Calculated properties

With DFT (PBEsol), we obtain for MgHf4N5 in I4/m, tetragonal (+0.75% uniaxial strain parallel to [001]) a volume of 11 A^3/atom. Calculations on BT2 (BaTi2O5) in Pnma, orthorhombic (ε = +1.6% along [010], all other strain components zero) with rigid-ion Morse (force field) yield a strain energy Es of 2.171 meV atom⁻¹ and a longitudinal stress in uniaxial tension (+) or compression (−) of 3.042 GPa. Calculations on Ta6W in R-3 with EAM (force field) yield a bulk elastic modulus of 207 GPa. With SCAN, we obtain for Yb3InC in Pm-3m, cubic (-1% uniaxial strain parallel to [111]) a density of states within about 0.2 eV of the Fermi energy of 1.438 states/eV per atom. With DFT (LDA), we obtain for SnS2O8 in C2/m, monoclinic (remark: doubtful) a mh* (harmonic average over directions) of 4.073 m0. With rVV10, we obtain for C12H14N4O6Zn in P-1, triclinic (external pressure of 1 GPa) (remark: doubtful) a mh* (harmonic average over directions) of 2.798 m0. With N12, we obtain for potassium hexafluorobismuthate(V) (KBiF6) in R-3, rhombohedral a polycrystalline shear modulus in the Voigt-Reuss-Hill approximation of 6.00 GPa, an E_Hill of 15.65 GPa, a C11 of 25.90 GPa, a C12 of 12.83 GPa and a C13 of 6.16 GPa. Calculations on VFeCoGa in F-43m, cubic (+0.8% uniaxial strain parallel to [001]) with MS1 yield a density of states within about 0.2 eV of the Fermi energy of 0.493 states/eV per atom, an average vF of 2.063 10⁵ m/s, a spin polarization P close to the Fermi level of 99.30 %, a maximum spin magnetic moment on a single atom of 0.809 Bohr magnetons, a strain energy Es of 0.137 meV atom⁻¹ and a longitudinal stress in uniaxial tension (+) or compression (−) of 0.457 GPa. With hybrid DFT (HSE06), we obtain for CaZnAsH in R-3m, rhombohedral a calculated bandgap of 1.5 eV. With DFT (LDA), we obtain for Cr6NiPt in Pm-3, cubic a density of states within about 0.2 eV of the Fermi energy of 1.465 states/eV per atom. Calculations on ZrFeCo4 in F-43m, cubic with SevenNet-0 (machine-learned potential) (remark: without LO-TO splitting) yield an ω_max(Γ) of 330 cm^-1. Calculations on 4H-ZnS in P63mc (-1% uniaxial strain along [0001]) with DFT (PBEsol) yield an average lateral strain of 0.253 %.